With MACE-MPA-0 (machine-learned potential), we obtain for trigonal Al2BN2As [P3m1] a lowest zone-center optical phonon frequency (negative if imaginary) of 44.18 cm-1. Calculations on orthorhombic ordered MgTe0.2Se0.8 [Immm] with MACE-MPA-0 (machine-learned potential) (remark: without LO-TO splitting) yield a highest optical phonon frequency at Γ of 292 cm-1. Calculations on tetragonal Cr7Al [I4/mmm] with PBEsol yield a formation energy per atom of 0.00 eV atom⁻¹. Calculations on orthorhombic Fe4CoNi3 [Fmm2] with MEAM (force field) (remark: not the ground state) yield a Hill shear modulus of 68.05 GPa, an E_Hill of 181.6 GPa, a Γ-point frequency of the computational cell's topmost phonon branch of 305.7 cm-1, an isotropic Poisson ratio (VRH) of 0.335, a longitudinal wave speed cL in a polycrystal of 5.759 km/s and a polycrystalline transverse sound velocity of 2.871 km/s. Calculations on tetragonal LaMnTiSi2 [I-4m2] (on the lattice of LaMnTiGe2) with PBEsol+DMFT yield a maximum long-time d-shell magnetic moment in the paramagnetic phase of 2.177 μB and an instantaneous d-shell moment (maximum over sites) of 2.823 μB. Calculations on tetragonal La3Mn2N3P2 [I4/mmm] with r²SCAN yield a D(E) averaged from about 0.2 eV below to about 0.2 eV above EF of 0.129 states/eV per atom, a spin polarization P close to the Fermi level of 39.66 % and a largest atomic spin magnetic moment of 1.974 μB. Calculations on monoclinic TaZrW2C4 [P2/m] with PBEsol yield a θD^el of 605.6 K. With r²SCAN+rVV10, we obtain for monoclinic VZnCd2In3 [C2/m] an atomic volume of 20.7 Å3/atom. With r²SCAN, we obtain for trigonal Ga2B2As3Sb [P3m1] (+2% biaxial strain in the (10-10) plane, other dimensions held) a calculated electronic band gap of 0.00 eV. With r²SCAN, we obtain for orthorhombic Y2Co8SiGe [Immm] a D(E) averaged from about 0.4 eV below to about 0.4 eV above EF of 0.937 states/eV per atom, a spin polarization P close to the Fermi level of -52.83 % and a largest atomic spin magnetic moment of 1.797 μB. Calculations on orthorhombic RuP4 [C222_1] with SevenNet-l3i5 (machine-learned potential) yield a formation energy per atom of -0.49 eV atom⁻¹. Calculations on tetragonal VNi [P4/mmm] with HSE06 (remark: without LO-TO splitting) yield a highest optical phonon frequency at Γ of 289 cm-1. Measurements on unstrained Ni3Al (Cu3Au type, Pm-3m) find a band gap of 0 eV (a metal, no gap). Calculations on γ′-Ni3Al [Pm-3m] (+1% biaxial strain in the (001) plane) with HSE06 yield a calculated electronic band gap of 0.00 eV. With MACE-MPA-0 (machine-learned potential), we obtain for rhombohedral Ba3ZnS4 [R-3c] an elastic modulus C44 of 18.96 GPa, an isotropic Poisson ratio (VRH) of 0.266, a longitudinal wave speed cL in a polycrystal of 3.924 km/s, a polycrystalline transverse sound velocity of 2.216 km/s and a θD^el of 236.4 K. With HSE06+D3, we obtain for orthorhombic C4H10N2O2 [Pnma] (+1.6% biaxial strain in the (100) plane, other dimensions held) a me* of 2.27 m₀. Calculations on RhMnNi2Se8 [C2/m] (at 1 GPa) with rVV10 (remark: not the ground state) yield an atomic volume of 19.6 Å3/atom.